Computed values

Crystal; Case; Theory; Atomic-sphere magnetic moment of the Mo at t = 13.97 fs [μB]; Atomic-sphere magnetic moment of the Mo at t = 27.17 fs [μB]; Atomic-sphere magnetic moment of the Mo at t = 42.57 fs [μB]; Atomic-sphere magnetic moment of the Mo at t = 57.97 fs [μB]; Atomic-sphere magnetic moment of the Mo at t = 77.77 fs [μB]; Atomic-sphere magnetic moment of the Mo at t = 104.17 fs [μB]
initially clean Mo(110) with 14.3 H atoms added per nm²; recoil ejection of Mo from the surface, Mo launched straight out along the surface normal, E_recoil = 8.582 eV, 10×Mo-Mo + 3×Mo-H bonds, 1.08 Å under the highest atom, A = 0.84 nm², T = 0 K, one run; r2SCAN molecular dynamics; 0.00; 2.08; 2.77; 3.41; 3.88; 4.27